Calculations on the (100) surface of PtCu5 in C2/m (5.2 Å film) with r²SCAN yield a surface energy of 1.7 J/m².
As measured, TiO2 (rutile, P42/mnm) has a mean surface energy of 2.2 J/m² (calorimetry). With PBEsol, we obtain for the rutile titanium dioxide(100) surface (d_slab = 6.9 Å) a surface energy of 0.9 J/m².